Calculated properties

CuFeSe4 (space group P21/c) by r2SCAN+SOC -> magnetic anisotropy constant K 0.46 MJ/m³, magneto-crystalline anisotropy energy E_MCA 0.33 meV per magnetic atom
VCu5Zn4 (space group P4/mmm) by r2SCAN+SOC -> magnetic anisotropy constant K -0.0098 MJ/m³, magneto-crystalline anisotropy energy E_MCA -0.0077 meV per magnetic atom